formula & symmetry & method & remark & result \\
\hline
monolayer InSe on IrO2(110) & - & r²SCAN+rVV10 & - & unrelaxed work of separation W$_{sep}$ 0.596 J/m²; monolayer–substrate separation 2.02 Å; work function Φ of the contact 5.97 eV; E$_{vac}$(with sheet) − E$_{vac}$(without sheet) -1.00 eV \\
I4/mmm Ca$_{4}$P$_{2}$O(001)/P4$_{2}$/mnm tin dioxide (100) interface & - & r²SCAN+rVV10 & - & work of separation W$_{sep}$ 0.991 J/m²; shortest distance across the interface 2.28 Å; potential step due to the interface dipole -2.06 eV \\
iridium(001) coating on Zr-terminated strontium zirconate (010) & - & r²SCAN+rVV10 with HSE06 band edges & - & E$_{c}$ − E$_{F}$ at the interface 2.75 eV \\
Fm-3m magnesium oxide (100) contacted by Cmcm V$_{2}$B$_{3}$(010), lattice match 2 & - & r²SCAN+rVV10 with HSE06 band edges & this method failed a lab check: a barrier's change between two metals on one substrate & E$_{c}$ − E$_{F}$ at the interface 2.28 eV; E$_{F}$ − E$_{v}$ at the interface 4.41 eV \\
P4$_{2}$/mnm ruthenium dioxide (110)/Cmcm zirconium digermanide (021) interface & - & r²SCAN+rVV10 & - & work of separation W$_{sep}$ 2.36 J/m²; shortest distance across the interface 1.83 Å; work function of RuO$_{2}$ minus that of ZrGe$_{2}$ 0.725 eV \\
Fm-3m magnesium oxide (100)/F-43m zinc sulfide (110) stack & - & r²SCAN+rVV10 with HSE06 band edges & - & valence band offset E$_{v}$(MgO) − E$_{v}$(ZnS) 0.134 eV; conduction band offset E$_{c}$(MgO) − E$_{c}$(ZnS) 3.42 eV \\
Fm-3m aluminum(111)/P-3m1 MgO$_{2}$H$_{2}$(0001) interface & - & r²SCAN+rVV10 & - & shortest distance across the interface 2.63 Å; potential step due to the interface dipole 0.492 eV \\
R-3m barium orthovanadate (0001)/R-3m Ba$_{3}$Nb$_{2}$O$_{8}$(0001) stack & - & r²SCAN+rVV10 with HSE06 band edges & - & valence band offset E$_{v}$(Ba$_{3}$V$_{2}$O$_{8}$) − E$_{v}$(Ba$_{3}$Nb$_{2}$O$_{8}$) -0.00779 eV; conduction band offset E$_{c}$(Ba$_{3}$V$_{2}$O$_{8}$) − E$_{c}$(Ba$_{3}$Nb$_{2}$O$_{8}$) -0.856 eV \\
P4/nmm SnO(001) on F-43m GaP(100) & - & r²SCAN+rVV10 with HSE06 band edges & - & valence band offset E$_{v}$(SnO) − E$_{v}$(GaP) 0.00246 eV; conduction band offset E$_{c}$(SnO) − E$_{c}$(GaP) -1.97 eV \\
La2Th2O7 & R-3m & DFT-r2SCAN & - & enthalpy of formation -3.96 eV per atom \\
I4/mmm Bi2O2Te(103) on P-3m1 BaMg2P2(0001) & - & r²SCAN+rVV10 with HSE06 band edges & - & valence band offset E$_{v}$(Bi$_{2}$O$_{2}$Te) − E$_{v}$(BaMg$_{2}$P$_{2}$) 0.207 eV; conduction band offset E$_{c}$(Bi$_{2}$O$_{2}$Te) − E$_{c}$(BaMg$_{2}$P$_{2}$) -1.35 eV \\
Ti$_{2}$Ir$_{5}$Ga & P4/mmm & DFT-r2SCAN & - & bulk modulus B$_{0}$ 282 GPa \\
Fm-3m PbS(100) on I4/mmm Ba2SnO4(001), fit 2 & - & r²SCAN+rVV10 & - & work of separation W$_{sep}$ 0.502 J/m²; shortest distance across the interface 2.47 Å; potential step due to the interface dipole 1.61 eV \\
Sc5Hf6B10C6 & P-3m1 & r²SCAN+rVV10 & - & crystallographic density D$_{x}$ 8.15 g/cm3; formation energy with respect to competing phases 50 meV per atom; cohesive energy 7.27 eV per atom; N(E$_{F}$) 0.21 per eV per atom \\
MgIn$_{2}$F$_{4}$ & P4$_{2}$/mbc & DFT-HSE06 & - & calculated E$_{g}$^dir 2.22 eV; bandgap calculated with spin–orbit coupling (SOC) 2.15 eV \\
bilayer with In2Se3-oct on top of hafnium nitride bromide & - & r²SCAN+rVV10 & - & interface binding energy 12.9 meV/Å^2; interlayer distance d 3.56 Å; interface dipole barrier 0.102 eV \\
C2/c niobium pentoxide (001)/Pmc2$_{1}$ ScAlN$_{2}$(010) [wurtzite (10-10)] interface & - & r²SCAN+rVV10 & - & work of separation W$_{sep}$ 1.84 J/m²; shortest distance across the interface 1.96 Å; potential step due to the interface dipole 3.14 eV \\
P6$_{3}$/mmc titanium(0001)/Fm-3m lithium iodide (100) interface, lattice match 2 & - & r²SCAN+rVV10 & this method failed a lab check: work of separation & work of separation W$_{sep}$ 0.825 J/m² \\
junction between germanium and Al$_{0.5625}$Ga$_{0.4375}$As$_{0.875}$Sb$_{0.125}$ on a (110) GaAs substrate & - & HSE06+SOC & - & valence band offset E$_{v}$(Ge) − E$_{v}$(Al$_{0.5625}$Ga$_{0.4375}$As$_{0.875}$Sb$_{0.125}$) 0.699 eV; calculated bandgap of Ge 0.711 eV; calculated bandgap of Al$_{0.5625}$Ga$_{0.4375}$As$_{0.875}$Sb$_{0.125}$ 1.62 eV \\
Fd-3m silicon(110)/Fd-3m lanthanum zirconate (110) interface & - & r²SCAN+rVV10 & - & work of separation W$_{sep}$ 1.36 J/m²; shortest distance across the interface 1.72 Å; potential step due to the interface dipole 2.17 eV \\
bilayer with indium monoselenide on top of ZnPS$_{3}$ & - & r²SCAN+rVV10 with HSE06 band edges & - & conduction band offset E$_{c}$(InSe) − E$_{c}$(ZnPS$_{3}$) -0.737 eV \\
Fm-3m sodium fluoride (100)/R-3 ZnPdF$_{6}$(12-32) interface & - & r²SCAN+rVV10 & - & work of separation W$_{sep}$ 0.465 J/m²; shortest distance across the interface 1.89 Å; potential step due to the interface dipole -2.11 eV \\
ZnGa2GeP4 & I-4 & QSGW with the vertex & - & E$_{g}$ (QSGW with vertex corrections) 1.88 eV; lowest direct QP bandgap (QSGW incl. vertex correction) 2.08 eV \\
bilayer with WSSe on top of PtTeSe & - & r²SCAN+rVV10 & - & interface binding energy 16.2 meV/Å^2; interlayer distance d 3.49 Å; interface dipole barrier -0.143 eV \\
P2$_{1}$/c zirconia(11-1)/Cmc2$_{1}$ Ag$_{2}$GeS$_{3}$(100) interface & - & r²SCAN+rVV10 & - & work of separation W$_{sep}$ 0.413 J/m²; shortest distance across the interface 2.38 Å; potential step due to the interface dipole -0.313 eV \\
Ia-3 Lu2O3(110) on R-3 MgTiO3(10-14) & - & r²SCAN+rVV10 & - & work of separation W$_{sep}$ 1.74 J/m²; shortest distance across the interface 1.86 Å; potential step due to the interface dipole -1.61 eV \\
R-3m Ba$_{3}$Nb$_{2}$O$_{8}$(0001) contacted by Fm-3m silver(111), lattice match 2 & - & r²SCAN+rVV10 with HSE06 band edges & this method failed a lab check: a barrier's change between two metals on one substrate & E$_{c}$ − E$_{F}$ at the interface 2.95 eV; E$_{F}$ − E$_{v}$ at the interface 3.24 eV \\
IrLa/alumina gate stack & - & DFT-r2SCAN & a learned potential made the glass; this method failed a lab check: effective work function on HfO₂ & metal gate effective work function 3.40 eV \\
Fm-3m PbF2(111) on R-3m Sb2Te2Se(0001), fit 2 & - & r²SCAN+rVV10 with HSE06 band edges & - & valence band offset E$_{v}$(PbF$_{2}$) − E$_{v}$(Sb$_{2}$Te$_{2}$Se) -2.57 eV; conduction band offset E$_{c}$(PbF$_{2}$) − E$_{c}$(Sb$_{2}$Te$_{2}$Se) 2.66 eV \\
junction between Al$_{x}$Ga$_{1-x}$N (x = 0.1875) and Al$_{x}$Ga$_{1-x}$N (x = 0.8125) on a (0001) Al$_{0.8125}$Ga$_{0.1875}$N substrate & - & HSE06+SOC & this method failed a lab check: barrier for holes & valence band offset E$_{v}$(Al$_{0.1875}$Ga$_{0.8125}$N) − E$_{v}$(Al$_{0.8125}$Ga$_{0.1875}$N) 0.568 eV \\
Fm-3m platinum(111)/R-3c indium fluoride (0001) interface & - & r²SCAN+rVV10 & this method failed a lab check: work of separation & work of separation W$_{sep}$ 0.555 J/m² \\
Y$_{3}$CoNi$_{2}$Al$_{3}$ & P-62m & DFT-r2SCAN & - & bulk modulus B$_{0}$ 99 GPa \\